First-principles data

Task: estimate the SevenNet-l3i5 (machine-learned potential) result for V₆InSn [No. 200] (remark: without LO-TO splitting).
Answer: highest Γ-point phonon frequency 231 cm-1

Q: What does PET-OMat-S (machine-learned potential) give for FeCo₁₅Ni₄ [No. 123] (remark: without LO-TO splitting)?
A: The highest Γ-point phonon frequency is 261 cm-1.

Q: What does PET-OMAD-S (machine-learned potential) give for Ag₉Al₅Si [No. 146] (remark: without LO-TO splitting)?
A: The highest Γ-point phonon frequency is 296 cm-1.

Q: What does DFT-r2SCAN give for Pd₆AuCu₂Sn₃ [No. 47] (under biaxial strain of -2.25% in the (010) plane, other dimensions fixed) (remark: without LO-TO splitting)?
A: The highest Γ-point phonon frequency is 221 cm-1.

Q: What does HSE12s give for Ti₂TaMoRh₂ [No. 99] (remark: without LO-TO splitting)?
A: The highest Γ-point phonon frequency is 278 cm-1.

Task: estimate the DFT-r2SCAN result for ordered Sc₀.₅Ga₀.₂₅Al₀.₂₅N [No. 82] (uniaxial [110] strain of +3%) (remark: without LO-TO splitting).
Answer: highest Γ-point phonon frequency 649 cm-1

Q: What does SevenNet-l3i5 (machine-learned potential) give for ordered BaSi₀.₂₅Ge₀.₇₅ [No. 8] (remark: without LO-TO splitting)?
A: The highest Γ-point phonon frequency is 222 cm-1.

Task: estimate the DFT-PBEsol result for ordered Ba₀.₂₅Sr₀.₂₅Ca₀.₅Se₂ [No. 89] (remark: without LO-TO splitting).
Answer: highest Γ-point phonon frequency 252 cm-1

Q: What does DFT-r2SCAN give for Zr₃CuP [No. 63] (remark: without LO-TO splitting)?
A: The highest Γ-point phonon frequency is 419 cm-1.

Task: estimate the SOGGA result for ZnRhTe [No. 216] (remark: without LO-TO splitting).
Answer: highest Γ-point phonon frequency 176 cm-1

Q: What does MACE-MPA-0 (machine-learned potential) give for ordered Cs₁.₅Li₁.₅As [No. 166] (remark: without LO-TO splitting)?
A: The highest Γ-point phonon frequency is 466 cm-1.

Q: What does PET-OMat-S (machine-learned potential) give for MgGa2S2Se2 [P1] (remark: without LO-TO splitting)?
A: The highest Γ-point phonon frequency is 331 cm-1.